Computed values

Task: estimate the LAK on r2SCAN geometries result for a Zn atom (bonded to 4 O; 3.44 Å from the defect) at an O vacancy holding one H (charge -1; as H on metal; the missing O was bonded to 1 Ga and 3 Zn; nearest metals Zn at 1.5 Å, Zn at 1.6 Å, Zn at 1.8 Å, Zn at 2.0 Å and Zn at 3.3 Å) in amorphous Ga-Zn mixed oxide with a molar Ga-to-Zn ratio of 1:2 (remark: such values missed their lab check; a learned potential made the glass; metals trap two of the electrons, and in HSE06 such forms are almost never as stable as charge +1; the sign means little, as η is near 1).
Answer: ⁶⁷Zn quadrupole coupling constant (C_Q) 9.9 MHz